Compound  Space group  Method  Remark  Heat of formation [eV/atom]
Zr2NbSe6  #12  rVV10  -  -1.10
RhNiCu2  #12  SevenNet-l3i5 (machine-learned potential)  -  0.03
Li2CaBr4  #12  LDA  doubtful: it includes the strain energy of another functional's geometry  -2.00
Y2Sc2BiTe3  #65  AM05  doubtful: it includes the strain energy of another functional's geometry  -1.10
Sn4CdHgSe2Te4  C2  GGA-PBEsol  -  -0.28
Nb4Ni3PtSi8  #121  r²SCAN  -  -0.58
In8Ga4Sb9P3  #42  PET-OMAD-S (machine-learned potential)  -  -0.10
Cu4MoW3O14  P1  r2SCAN+rVV10  doubtful: it includes the strain energy of another functional's geometry  -1.75
SnGeSe2S  #4  r2SCAN-L  doubtful: it includes the strain energy of another functional's geometry  -0.38
Ti3MoCo2Si2Ge  Pm  LDA  doubtful: it includes the strain energy of another functional's geometry  -0.77
MgZnTe2  Pmn21  GGA-PBEsol  -  -0.60
Lu2MoWN6  R3  HSE  -  -0.93
TiMo4S8Se2  #8  r2SCAN+D3(BJ)  -  -1.05
Zr5Ti3Cd4Au4  #6  LDA  doubtful: it includes the strain energy of another functional's geometry  -0.27
Y2NiP  #38  SevenNet-0 (machine-learned potential)  -  -0.98
Ti4N  #221  HSE  -  -0.80
Ti2RhPtCuAgAl2  #82  r2SCAN-L  doubtful: it includes the strain energy of another functional's geometry  -0.57
SrGe2I6  C2/m  r2SCAN+rVV10  -  -1.09
Hg3InGa2Te3I3  P31m  HSE06+D3(BJ)  -  -0.47
MnFe2Ni4Ga  Amm2  rev-vdW-DF2  doubtful: it includes the strain energy of another functional's geometry  -0.07
SnPb2Si3C4Ge2  #1  PET-OMat-S (machine-learned potential)  -  0.63
V5RhPt4  #123  SOGGA  doubtful: it includes the strain energy of another functional's geometry  -0.54
Li2AlPt3Pd6  C2/m  r²SCAN  -  -0.43
Hf2FeCu  #123  HSE  doubtful: it includes the strain energy of another functional's geometry  0.00
Ca3LaInSnGe4  #6  r²SCAN  -  -0.69
Y3Rh2Ag  #123  HSE  doubtful: it includes the strain energy of another functional's geometry  -0.82
Ti4InBiN2  #187  PET-OMAD-S (machine-learned potential)  -  -1.12
Ru5CoAl6  #65  PET-OMat-S (machine-learned potential)  -  -0.62
ordered Zr0.5Ti0.5B2  #191  GGA-PBEsol  -  -1.09
CaHgBr2  #166  optB88-vdW  doubtful: it includes the strain energy of another functional's geometry  -1.72
In4TeSe2S  #6  r²SCAN  doubtful: it includes the strain energy of another functional's geometry  -0.63
Sr2Ag2Ge  #15  LDA  doubtful: it includes the strain energy of another functional's geometry  -0.38